In4BiS3 in I4/mmm, under an applied pressure of 3 GPa | r2SCAN | N(E) within ~0.2 eV of E_F: 0.339 states/eV per atom
Cs3NaSe4 in Immm, on the lattice of Cs3NaTe4 | AM05 | directionally averaged hole effective mass (harmonic mean): 1.800 m0